Relaxed structures from a DFT study of these cases:
- an O vacancy with 2 N in place of 2 O beside it near the interface of Al2O3 on GaN(0001)
- an O vacancy near the interface of Al2O3 on GaN(0001)

They can include metastable forms and reference structures, such as a clean host or a free molecule. Learned potentials proposed many of the starting structures, and made any amorphous part.

A periodic cell (Al52Ga75H4N77O76, charge +3, net moment 1 μB), relaxed in HSE06:
284
Lattice="11.4785 0 0 -0.4415 11.47 0 -0.3313 -0.3754 23.6772" pbc="T T T"
N 3.422 0.861 0.007
N 5.576 3.218 0.019
N 8.736 2.435 0.143
N 10.946 4.782 0.097
N 7.84 5.479 0.076
N 6.926 8.535 0.128
N 0.798 10.096 0.115
N 6.527 0.149 0.246
N 0.335 1.679 0.219
N 2.516 3.988 0.16
N 4.726 6.265 0.199
N 3.866 9.323 0.177
N 1.657 7.052 0.278
N 10.033 7.832 0.308
N 9.156 10.88 0.296
Ga 5.156 1.462 0.72
Ga 7.346 3.712 0.717
Ga 2.153 2.171 0.755
Ga 10.473 3.01 0.779
Ga 4.308 4.456 0.803
Ga 1.196 5.234 0.832
Ga 9.573 5.99 0.809
Ga 6.535 6.735 0.799
Ga 5.637 9.81 0.825
Ga 2.551 10.616 0.803
Ga 8.287 0.71 0.873
Ga 3.447 7.548 0.863
Ga 0.327 8.346 0.876
Ga 8.663 9.075 0.891
Ga 10.953 11.344 0.853
N 5.177 1.428 2.695
N 2.111 2.185 2.71
N 10.496 2.966 2.728
N 7.384 3.717 2.699
N 4.304 4.483 2.748
N 6.516 6.779 2.745
N 2.543 10.608 2.745
N 8.275 0.674 2.793
N 1.216 5.253 2.766
N 9.601 6.004 2.757
N 3.425 7.549 2.786
N 0.342 8.321 2.798
N 8.7 9.078 2.808
N 5.63 9.834 2.759
N 10.945 11.366 2.775
Ga 6.495 0.161 3.381
Ga 3.429 0.922 3.38
Ga 0.345 1.694 3.377
Ga 8.72 2.471 3.372
Ga 5.631 3.203 3.362
Ga 2.542 3.969 3.38
Ga 10.93 4.74 3.399
Ga 7.829 5.492 3.372
Ga 4.756 6.264 3.392
Ga 1.661 7.031 3.421
Ga 10.04 7.793 3.398
Ga 6.938 8.555 3.422
Ga 3.864 9.338 3.405
Ga 0.791 10.102 3.425
Ga 9.165 10.866 3.408
N 6.501 0.153 5.331
N 3.42 0.92 5.335
N 0.346 1.687 5.328
N 8.729 2.456 5.324
N 5.63 3.213 5.321
N 2.544 3.977 5.338
N 10.938 4.739 5.349
N 7.832 5.512 5.324
N 4.756 6.281 5.344
N 10.048 7.801 5.347
N 1.663 7.03 5.364
N 6.949 8.569 5.367
N 3.861 9.336 5.351
N 0.786 10.097 5.364
N 9.177 10.861 5.35
Ga 8.276 0.663 5.938
Ga 7.4 3.728 5.942
Ga 9.6 6.012 5.949
Ga 11.383 -0.093 5.976
Ga 5.185 1.433 5.958
Ga 2.104 2.199 5.974
Ga 10.497 2.95 5.964
Ga 4.311 4.497 5.955
Ga 1.224 5.247 5.99
Ga 6.519 6.783 5.988
Ga 3.429 7.551 5.98
Ga 0.337 8.309 5.977
Ga 8.725 9.078 5.977
Ga 5.621 9.844 5.987
Ga 2.548 10.61 5.993
N -0.081 -0.094 7.932
N 8.276 0.643 7.884
N 5.181 1.438 7.914
N 2.11 2.209 7.941
N 10.505 2.934 7.924
N 7.409 3.729 7.892
N 4.318 4.522 7.916
N 9.601 6.006 7.895
N 3.426 7.556 7.936
N 0.343 8.307 7.93
N 8.734 9.081 7.936
N 5.61 9.842 7.949
N 1.229 5.247 7.965
N 6.528 6.799 7.957
N 2.545 10.61 7.955
Ga 6.514 0.164 8.529
Ga 8.713 2.421 8.487
Ga 5.64 3.233 8.488
Ga 10.909 4.735 8.519
Ga 7.852 5.502 8.547
Ga 10.053 7.777 8.526
Ga 9.183 10.878 8.535
Ga 3.42 0.928 8.558
Ga 0.359 1.675 8.574
Ga 2.583 3.981 8.562
Ga 4.754 6.305 8.566
Ga 1.671 7.05 8.563
Ga 6.963 8.6 8.56
Ga 3.848 9.323 8.597
Ga 0.78 10.084 8.565
N 8.698 2.389 10.417
N 5.642 3.248 10.429
N 6.487 0.181 10.48
N 3.406 0.943 10.537
N 10.895 4.712 10.478
N 7.849 5.492 10.52
N 4.778 6.349 10.546
N 1.67 7.039 10.542
N 10.052 7.749 10.466
N 0.783 10.055 10.534
N 9.213 10.894 10.485
N 0.376 1.67 10.582
N 2.636 4 10.568
N 6.968 8.654 10.554
N 3.812 9.308 10.582
Ga 5.195 1.493 11.006
Ga 10.424 2.904 10.986
Ga 7.414 3.681 11.043
Ga 1.211 5.231 10.961
Ga 8.798 9.116 11.03
Ga 4.433 4.56 11.128
Ga 6.573 6.83 11.066
Ga 0.303 8.273 11.12
Ga 5.569 9.899 11.114
Ga -0.077 -0.135 11.173
Ga 8.267 0.634 11.172
Ga 2.13 2.239 11.189
Ga 9.605 5.997 11.195
Ga 2.512 10.62 11.155
Ga 3.414 7.524 11.287
H 8.24 0.452 12.718
O 7.391 3.189 12.844
O 0.946 5.188 12.812
O 4.975 1.757 12.909
O 10.32 2.939 12.878
O 5.247 4.711 12.897
O 6.727 7.071 12.944
O 9.181 8.98 12.851
O 5.071 10.252 12.928
O -0.267 10.936 13.022
O 2.494 11.069 13.028
O 1.857 2.59 13.131
O 9.353 6.16 13.057
O 0.245 8.079 13.058
N 3.042 7.148 13.218
Al 0.396 3.628 13.488
Al 1.265 6.737 13.612
Al 8.317 7.652 13.633
Al 4.504 0.224 13.665
Al 5.74 3.184 13.727
Al 10.666 9.402 13.841
Al 8.792 3.071 13.909
Al 5.56 6.149 13.904
Al 1.115 11.238 14.166
N 3.858 6.813 14.254
Al 5.783 9.85 14.451
O 7.276 8.968 14.627
Al 2.821 2.572 14.664
O 8.849 1.502 14.815
O 10.983 4.321 14.79
Al 9.793 5.69 14.801
O 4.268 3.545 14.934
O 5.851 0.093 14.953
O 8.498 4.495 15.001
O 3.453 0.904 15.106
O 9.39 7.501 15.1
O 0.802 9.761 15.124
O 9.697 10.35 15.144
O 0.66 0.962 15.165
Al 10.353 0.627 15.315
O 6.686 2.836 15.252
O 1.313 6.195 15.319
O 6.378 6.121 15.51
Al 7.22 1.116 15.601
O 1.633 3.3 15.738
O 5.042 8.903 15.688
Al 2.909 6.593 15.931
Al 8.312 9.626 15.911
Al 0.427 4.776 16.218
Al 7.286 4.241 16.286
Al 6.337 7.708 16.339
O 10.507 5.916 16.54
O 7.507 11.062 16.526
Al 4.594 0.827 16.604
Al 4.33 3.965 16.676
O 2.514 8.184 16.721
Al 0.763 2.045 16.765
Al 0.982 9.182 16.757
O 10.507 1.45 16.851
Al 9.645 7.394 16.975
O 7.949 8.247 17.013
O 3.29 5.327 17.072
O 6.246 1.27 17.154
Al 4.041 9.011 17.174
O 3.908 2.353 17.327
O 10.748 8.804 17.28
O 5.912 4.355 17.461
O 3.951 10.756 17.532
O 0.045 3.603 17.582
O 8.618 3.96 17.629
O 5.231 7.755 17.719
Al 9.711 2.561 17.945
Al 7.306 0.269 18.063
O 1.625 1.427 18.21
O 1.449 9.862 18.399
O 8.566 1.274 18.661
O 9.546 6.854 18.745
Al 8.961 5.162 18.93
Al 10.357 9.482 18.914
Al 3.32 2.311 19.007
O 8.702 10.098 19.202
O 5.976 10.729 19.227
Al 1.581 -0.007 19.255
O 2.172 3.722 19.291
Al 5.806 4.517 19.274
O 1.541 6.599 19.338
O 3.636 8.821 19.297
O -0.612 11.126 19.254
Al 0.355 3.478 19.432
Al 4.971 7.558 19.445
O 10.598 2.233 19.489
Al 2.811 5.345 19.54
O 4.527 5.857 19.499
Al 4.144 10.677 19.455
O 10.614 4.835 19.643
Al 1.765 8.427 19.575
O 3.416 0.58 19.668
Al 9.881 0.607 19.669
O 4.808 3.142 19.767
O 7.435 5.042 19.808
Al -0.345 6.6 19.751
O -0.075 8.392 19.829
Al 7.19 9.615 19.855
O 6.517 8.053 20.029
O 1.562 -0.274 21.161
O 0.567 3.588 21.329
O 3.953 10.549 21.337
O 9.325 0.626 21.384
O 6.714 2.031 21.408
O 2.924 5.152 21.394
O 1.902 8.655 21.385
O 10.771 6.346 21.531
O 3.361 2.27 21.612
Al 5.227 2.886 21.647
O 8.933 3.828 21.619
O 5.738 4.732 21.61
O 4.704 7.597 21.575
O 7.354 9.717 21.612
Al 3.156 0.449 21.731
O 8.044 6.875 21.739
Al 7.553 5.078 21.762
O 10.112 9.282 21.762
Al 8.328 2.113 21.948
Al 10.599 4.512 21.864
Al 6.674 8.054 21.909
Al 0.46 9.672 21.91
Al 2.211 3.609 21.985
Al 4.414 5.846 22.039
Al 3.543 8.954 22.02
Al 9.645 7.532 22.171
Al 8.823 10.489 22.163
H 6.231 -0.232 22.905
H -0.005 1.284 22.877
H 1.312 6.692 22.937

A periodic cell (Al52Ga75H4N77O76, charge +2), relaxed in HSE06:
284
Lattice="11.4785 0 0 -0.4415 11.47 0 -0.3313 -0.3754 23.6772" pbc="T T T"
N 3.417 0.878 0.006
N 5.577 3.237 0.021
N 8.732 2.448 0.136
N 10.948 4.793 0.079
N 7.839 5.494 0.068
N 6.931 8.546 0.13
N 0.788 10.103 0.108
N 6.521 0.158 0.239
N 0.332 1.688 0.211
N 2.52 4.009 0.163
N 4.727 6.272 0.231
N 3.856 9.341 0.175
N 1.656 7.064 0.275
N 10.022 7.838 0.294
N 9.142 10.883 0.272
Ga 5.153 1.475 0.712
Ga 2.151 2.185 0.747
Ga 7.346 3.725 0.711
Ga 10.472 3.021 0.765
Ga 4.309 4.466 0.814
Ga 1.192 5.246 0.826
Ga 9.576 5.996 0.798
Ga 6.541 6.753 0.806
Ga 5.633 9.814 0.818
Ga 2.544 10.629 0.793
Ga 10.94 11.35 0.833
Ga 8.284 0.718 0.86
Ga 3.445 7.567 0.865
Ga 0.318 8.354 0.863
Ga 8.655 9.082 0.885
N 5.179 1.431 2.69
N 2.111 2.191 2.704
N 10.497 2.969 2.72
N 7.387 3.721 2.697
N 2.54 10.612 2.74
N 8.276 0.675 2.783
N 4.306 4.484 2.757
N 1.216 5.258 2.764
N 9.604 6.006 2.751
N 6.522 6.781 2.753
N 3.425 7.554 2.79
N 0.34 8.323 2.789
N 8.703 9.08 2.805
N 5.631 9.836 2.757
N 10.941 11.368 2.761
Ga 6.497 0.163 3.377
Ga 3.429 0.926 3.374
Ga 0.345 1.693 3.367
Ga 8.722 2.471 3.367
Ga 5.634 3.203 3.363
Ga 2.542 3.971 3.38
Ga 10.932 4.742 3.396
Ga 7.834 5.493 3.374
Ga 4.758 6.267 3.393
Ga 1.661 7.036 3.418
Ga 10.041 7.795 3.395
Ga 6.941 8.56 3.423
Ga 3.864 9.344 3.404
Ga 0.788 10.105 3.417
Ga 9.166 10.868 3.405
N 6.508 0.148 5.327
N 3.425 0.916 5.328
N 0.351 1.678 5.32
N 8.733 2.447 5.321
N 5.636 3.204 5.319
N 2.55 3.972 5.336
N 10.945 4.734 5.348
N 7.84 5.504 5.328
N 4.762 6.274 5.346
N 10.054 7.795 5.346
N 9.181 10.855 5.348
N 1.668 7.03 5.361
N 6.956 8.564 5.368
N 3.868 9.334 5.351
N 0.787 10.092 5.357
Ga 8.281 0.653 5.944
Ga 7.403 3.717 5.946
Ga 5.19 1.423 5.961
Ga 2.108 2.191 5.972
Ga 10.503 2.94 5.957
Ga 4.319 4.488 5.958
Ga 1.235 5.245 5.987
Ga 9.607 6.007 5.955
Ga 6.526 6.777 5.991
Ga 3.437 7.547 5.982
Ga 0.342 8.306 5.982
Ga 8.731 9.072 5.983
Ga 5.63 9.84 5.991
Ga 2.55 10.606 5.991
Ga 10.945 11.37 5.981
N -0.077 -0.11 7.937
N 8.285 0.624 7.89
N 5.187 1.418 7.911
N 2.114 2.194 7.935
N 10.514 2.916 7.912
N 7.411 3.709 7.894
N 4.332 4.503 7.916
N 9.615 5.995 7.904
N 3.443 7.545 7.935
N 0.35 8.296 7.934
N 8.744 9.065 7.942
N 5.628 9.832 7.948
N 2.549 10.597 7.945
N 1.249 5.242 7.959
N 6.542 6.783 7.96
Ga 8.723 2.404 8.486
Ga 5.642 3.203 8.511
Ga 10.933 4.714 8.5
Ga 7.863 5.478 8.547
Ga 10.065 7.77 8.545
Ga 6.521 0.154 8.552
Ga 3.425 0.911 8.568
Ga 0.367 1.658 8.581
Ga 2.596 3.962 8.562
Ga 4.765 6.286 8.569
Ga 1.687 7.049 8.57
Ga 6.973 8.586 8.57
Ga 3.861 9.32 8.598
Ga 0.79 10.073 8.583
Ga 9.191 10.859 8.557
N 8.708 2.369 10.409
N 5.638 3.201 10.447
N 10.941 4.675 10.448
N 6.502 0.169 10.499
N 3.397 0.919 10.524
N 7.875 5.453 10.525
N 4.802 6.316 10.546
N 1.695 7.041 10.547
N 10.065 7.733 10.494
N 0.791 10.038 10.543
N 9.223 10.858 10.51
N 0.378 1.649 10.585
N 2.649 3.975 10.56
N 6.982 8.619 10.566
N 3.839 9.311 10.555
Ga 1.248 5.228 10.948
Ga 10.428 2.882 10.986
Ga 6.593 6.794 11.047
Ga 5.172 1.44 11.089
Ga 7.409 3.635 11.052
Ga 4.439 4.528 11.139
Ga 9.661 5.94 11.14
Ga 8.796 9.09 11.078
Ga 5.591 9.892 11.135
Ga -0.062 -0.153 11.204
Ga 8.28 0.621 11.192
Ga 2.138 2.213 11.198
Ga 0.324 8.265 11.16
Ga 2.526 10.6 11.19
Ga 3.456 7.535 11.291
H 8.322 0.482 12.733
O 7.359 3.128 12.844
O 0.987 5.226 12.785
O 4.905 1.617 12.942
O 10.292 2.986 12.87
O 5.208 4.624 12.928
O 9.107 8.897 12.944
O 5.146 10.112 12.946
O 9.512 6.025 13.019
O 6.806 6.957 12.967
O -0.28 10.95 13.047
O 2.48 11.001 13.021
O 1.822 2.601 13.124
O 0.252 8.069 13.095
N 3.172 7.328 13.189
Al 0.388 3.666 13.426
Al 8.46 7.376 13.522
Al 1.441 6.779 13.565
Al 5.695 3.036 13.751
Al 4.49 -0.044 13.897
Al 8.758 3.034 13.917
Al 5.618 6.012 13.921
Al 10.667 9.449 13.88
Al 1.61 -0.17 14.245
Al 4.985 8.888 14.178
N 4.185 7.138 14.329
Al 2.789 2.526 14.66
O -0.369 4.294 14.819
Al 9.909 5.611 14.837
O 8.809 1.497 14.856
O 4.267 3.448 14.939
O 8.607 4.452 15.014
O 6.607 8.796 15.024
O 5.674 0.534 15.099
O 3.163 0.828 15.114
O 9.155 7.285 15.135
O 0.671 9.798 15.149
O 9.48 10.288 15.134
O 0.529 0.967 15.178
O 1.543 6.147 15.228
O 3.923 9.836 15.155
O 6.723 2.941 15.26
Al 10.258 0.574 15.387
O 6.465 5.959 15.546
Al 7.169 1.207 15.682
O 1.699 3.273 15.816
Al 3.053 6.693 15.914
Al 7.983 9.678 15.861
Al 0.603 4.784 16.198
Al 7.315 4.295 16.272
Al 6.552 7.557 16.315
O 10.74 6.042 16.46
Al 4.656 0.908 16.571
O 7.415 11.14 16.599
Al 4.366 3.961 16.659
O 2.453 8.21 16.744
Al 0.729 2.035 16.759
Al 0.929 9.195 16.762
Al 3.861 9.334 16.81
O 10.469 1.414 16.923
Al 9.681 7.404 16.942
O 3.393 5.38 17.001
O 8 8.279 17.057
O 6.272 1.451 17.286
O 3.907 2.378 17.326
O 5.119 8.038 17.278
O 10.735 8.821 17.286
O 5.937 4.382 17.483
O 0.035 3.621 17.573
O 8.654 4.009 17.631
O 3.97 10.888 17.607
Al 9.722 2.59 17.973
Al 7.272 0.382 18.143
O 1.606 1.474 18.244
O 1.452 9.903 18.388
O 8.569 1.334 18.741
O 9.576 6.82 18.693
Al 10.345 9.506 18.908
Al 3.305 2.338 18.986
Al 8.973 5.159 18.958
Al 4.94 7.661 19.06
O 8.706 10.112 19.237
Al 1.579 0.023 19.266
O 2.19 3.783 19.269
Al 5.802 4.563 19.269
O 1.553 6.62 19.341
O 3.634 8.84 19.345
O 5.974 10.79 19.277
O -0.611 11.141 19.267
Al 0.385 3.492 19.411
O 4.543 5.975 19.376
O 10.621 2.257 19.522
Al 4.143 10.704 19.462
Al 2.845 5.393 19.555
Al 1.785 8.454 19.561
O 3.398 0.62 19.707
Al 9.894 0.631 19.686
O 10.629 4.841 19.674
Al -0.328 6.617 19.736
O 4.774 3.215 19.776
O 7.439 5.057 19.814
O 6.422 8.069 19.848
O -0.071 8.412 19.813
Al 7.167 9.614 19.807
O 1.551 -0.259 21.174
O 0.601 3.624 21.326
O 9.308 0.63 21.395
O 6.705 2.079 21.403
O 2.974 5.193 21.388
O 1.901 8.666 21.384
O 3.949 10.579 21.352
O 10.751 6.375 21.517
O 3.371 2.303 21.635
Al 5.213 2.926 21.639
O 8.933 3.846 21.614
O 5.73 4.779 21.597
O 7.325 9.672 21.568
Al 3.152 0.473 21.722
O 8.002 6.905 21.696
O 4.766 7.634 21.698
Al 10.608 4.53 21.828
Al 7.546 5.096 21.751
O 10.098 9.286 21.754
Al 8.322 2.13 21.937
Al 6.601 8.046 21.88
Al 0.454 9.676 21.898
Al 2.235 3.649 21.987
Al 3.557 8.966 22.002
Al 4.439 5.902 22.076
Al 8.788 10.474 22.132
Al 9.612 7.547 22.154
H 6.215 -0.227 22.897
H -0.005 1.292 22.87
H 1.315 6.71 22.934

A periodic cell (Al52Ga75H4N77O76, charge +2), relaxed in HSE06:
284
Lattice="11.4785 0 0 -0.4415 11.47 0 -0.3313 -0.3754 23.6772" pbc="T T T"
N 5.583 3.235 0.013
N 8.736 2.447 0.139
N 2.523 4.007 0.135
N 10.954 4.788 0.088
N 7.843 5.489 0.062
N 6.939 8.545 0.139
N 0.793 10.092 0.08
N 6.526 0.157 0.241
N 0.335 1.684 0.208
N 4.734 6.269 0.223
N 3.869 9.343 0.182
N 1.665 7.06 0.273
N 10.027 7.833 0.296
N 9.145 10.883 0.272
Ga 5.155 1.472 0.707
Ga 2.153 2.187 0.736
Ga 7.348 3.724 0.713
Ga 10.477 3.015 0.772
Ga 4.309 4.462 0.802
Ga 1.202 5.241 0.823
Ga 9.578 5.992 0.801
Ga 6.546 6.749 0.805
Ga 5.642 9.813 0.827
Ga 2.542 10.624 0.783
Ga 10.949 11.341 0.823
Ga 8.289 0.716 0.864
Ga 3.453 7.565 0.862
Ga 0.324 8.35 0.857
Ga 8.662 9.08 0.888
N 5.178 1.426 2.687
N 2.108 2.187 2.697
N 10.495 2.963 2.723
N 7.386 3.716 2.698
N 4.303 4.477 2.749
N 2.536 10.607 2.733
N 8.276 0.672 2.786
N 1.216 5.251 2.761
N 9.602 6 2.753
N 6.521 6.774 2.753
N 3.424 7.548 2.787
N 0.339 8.317 2.786
N 8.703 9.076 2.808
N 5.632 9.833 2.764
N 10.941 11.362 2.755
Ga 6.497 0.16 3.38
Ga 3.426 0.921 3.368
Ga 0.344 1.688 3.368
Ga 8.722 2.467 3.374
Ga 5.633 3.197 3.361
Ga 2.54 3.965 3.38
Ga 10.93 4.736 3.398
Ga 7.832 5.486 3.379
Ga 4.756 6.259 3.39
Ga 1.658 7.028 3.417
Ga 10.04 7.788 3.397
Ga 6.941 8.553 3.424
Ga 3.861 9.339 3.4
Ga 0.786 10.098 3.415
Ga 9.166 10.864 3.407
N 6.505 0.142 5.33
N 3.418 0.908 5.325
N 0.341 1.673 5.322
N 8.73 2.442 5.328
N 5.633 3.196 5.319
N 2.539 3.963 5.338
N 10.935 4.726 5.348
N 7.834 5.494 5.334
N 4.754 6.264 5.344
N 10.045 7.785 5.349
N 3.859 9.324 5.349
N 1.657 7.018 5.362
N 6.949 8.555 5.369
N 0.778 10.084 5.356
N 9.173 10.85 5.351
Ga 8.276 0.651 5.956
Ga 5.183 1.414 5.96
Ga 2.099 2.18 5.975
Ga 10.497 2.938 5.975
Ga 7.4 3.708 5.957
Ga 4.312 4.475 5.954
Ga 1.218 5.232 5.995
Ga 9.602 5.997 5.968
Ga 6.519 6.768 5.99
Ga 3.426 7.536 5.977
Ga 0.331 8.297 5.982
Ga 8.724 9.066 5.983
Ga 5.622 9.833 5.988
Ga 2.54 10.597 5.986
Ga 10.938 11.364 5.982
N -0.088 -0.117 7.936
N 8.276 0.626 7.904
N 5.179 1.405 7.911
N 2.1 2.178 7.937
N 10.505 2.921 7.934
N 7.407 3.696 7.907
N 4.321 4.483 7.912
N 9.602 5.984 7.918
N 3.421 7.527 7.934
N 0.333 8.286 7.935
N 8.729 9.059 7.94
N 5.613 9.823 7.946
N 2.535 10.584 7.941
N 1.22 5.223 7.969
N 6.526 6.773 7.958
Ga 8.727 2.401 8.525
Ga 5.637 3.188 8.51
Ga 6.512 0.142 8.556
Ga 3.416 0.897 8.561
Ga 0.347 1.65 8.595
Ga 2.577 3.95 8.557
Ga 10.908 4.712 8.566
Ga 7.848 5.471 8.557
Ga 4.75 6.265 8.551
Ga 1.659 7.025 8.563
Ga 10.044 7.761 8.552
Ga 6.959 8.577 8.567
Ga 3.845 9.306 8.583
Ga 0.774 10.064 8.58
Ga 9.181 10.853 8.56
N 6.491 0.149 10.509
N 3.397 0.895 10.518
N 8.728 2.373 10.456
N 5.64 3.178 10.45
N 2.631 3.956 10.538
N 10.897 4.699 10.541
N 7.836 5.451 10.524
N 4.767 6.285 10.533
N 1.654 7.007 10.545
N 10.036 7.737 10.495
N 3.813 9.28 10.55
N 0.777 10.024 10.542
N 9.21 10.859 10.505
N 0.359 1.634 10.588
N 6.96 8.611 10.553
Ga 1.228 5.189 11.003
Ga 5.165 1.424 11.086
Ga 10.449 2.884 11.093
Ga 7.408 3.635 11.064
Ga 4.421 4.49 11.121
Ga 6.558 6.788 11.052
Ga 8.775 9.094 11.079
Ga 5.575 9.868 11.137
Ga -0.079 -0.17 11.22
Ga 8.276 0.612 11.203
Ga 2.125 2.188 11.171
Ga 9.577 5.989 11.227
Ga 3.413 7.488 11.189
Ga 0.292 8.252 11.151
Ga 2.509 10.59 11.178
H 8.286 0.459 12.742
O 7.389 3.151 12.866
O 5.193 4.607 12.912
O 1.199 5.169 12.859
O 6.636 7.013 12.927
O 9.059 8.999 12.927
O 5.033 10.054 12.935
O 4.91 1.621 12.954
O 1.884 2.507 13.043
O 10.398 2.941 12.993
O 2.49 10.938 13.035
O 9.235 6.206 13.059
O 0.219 8.025 13.077
O -0.277 10.895 13.058
N 3.13 7.453 13.23
Al 1.384 6.774 13.612
Al 5.721 3.049 13.748
Al 0.54 3.626 13.65
Al 8.18 7.666 13.684
Al 4.507 -0.025 13.894
Al 8.802 3.06 13.938
Al 5.577 6.005 13.912
Al 4.266 8.789 13.871
Al 10.615 9.39 13.908
Al 1.15 11.236 14.241
N 4.083 6.986 14.425
Al 2.845 2.492 14.56
O 11.052 4.602 14.695
O 8.79 1.495 14.841
Al 9.772 5.775 14.775
O 4.259 3.467 14.941
O 6.964 8.669 14.866
O 8.596 4.477 15.032
O 5.684 0.498 15.102
O 3.195 0.83 15.107
O 9.344 7.533 15.117
O 0.699 9.722 15.144
O 0.552 0.89 15.217
O 3.84 9.817 15.159
O 9.536 10.328 15.176
O 6.704 2.938 15.278
O 1.435 6.265 15.326
Al 10.266 0.604 15.367
O 1.491 3.28 15.422
O 6.477 5.97 15.512
Al 7.171 1.191 15.668
Al 8.073 9.659 15.876
Al 2.988 6.656 16.008
Al 0.432 4.915 16.186
Al 6.57 7.598 16.231
Al 7.312 4.305 16.269
Al 4.649 0.908 16.555
O 10.528 6.01 16.574
O 7.405 11.103 16.589
Al 0.731 2.088 16.698
Al 4.388 3.959 16.663
O 10.443 1.58 16.834
O 2.474 8.199 16.815
Al 0.947 9.198 16.784
Al 3.884 9.326 16.814
Al 9.663 7.472 17.003
O 3.334 5.316 17.053
O 7.989 8.26 17.111
O 5.16 8.062 17.232
O 6.27 1.443 17.28
O 3.879 2.387 17.298
O 10.765 8.842 17.347
O 0.234 3.708 17.515
O 5.939 4.405 17.478
O 8.641 4.02 17.649
O 3.992 10.89 17.592
Al 9.599 2.56 17.987
Al 7.251 0.341 18.12
O 1.597 1.487 18.185
O 1.485 9.919 18.393
O 8.555 1.282 18.733
O 9.589 6.925 18.8
Al 9.01 5.222 18.936
Al 3.329 2.35 18.986
Al 4.986 7.671 19.025
Al 10.365 9.508 18.967
O -0.159 -0.303 19.245
Al 1.592 0.045 19.232
O 2.217 3.767 19.314
Al 5.827 4.583 19.277
O 1.572 6.64 19.329
O 3.678 8.846 19.318
O 8.726 10.124 19.272
O 5.979 10.77 19.275
Al 0.396 3.519 19.359
O 4.565 5.992 19.35
O 10.605 2.29 19.451
Al 2.864 5.398 19.514
Al 4.149 10.705 19.452
O 10.667 4.877 19.612
Al 1.839 8.469 19.56
O 3.401 0.63 19.679
Al 9.905 0.635 19.691
O 4.805 3.216 19.755
O 7.472 5.078 19.803
Al -0.296 6.647 19.763
O 6.448 8.062 19.849
Al 7.184 9.608 19.815
O -0.009 8.461 19.889
O 1.562 -0.27 21.148
O 0.592 3.621 21.305
O 3.957 10.59 21.339
O 9.329 0.644 21.398
O 6.723 2.089 21.395
O 2.989 5.204 21.364
O 1.956 8.66 21.384
O 10.763 6.366 21.529
O 3.386 2.302 21.617
Al 5.225 2.926 21.63
O 8.953 3.848 21.607
O 5.742 4.785 21.571
O 7.318 9.682 21.576
Al 3.151 0.472 21.715
Al 7.562 5.1 21.741
O 8.007 6.906 21.705
O 4.788 7.641 21.704
Al 10.621 4.525 21.847
O 10.085 9.281 21.751
Al 8.335 2.138 21.945
Al 2.239 3.655 21.947
Al 6.611 8.048 21.889
Al 0.467 9.644 21.852
Al 3.59 8.976 22.012
Al 4.448 5.908 22.066
Al 8.788 10.478 22.132
Al 9.614 7.543 22.157
H 6.223 -0.233 22.9
H -0.007 1.29 22.867
H 1.327 6.705 22.933
N 3.087 0.502 23.675
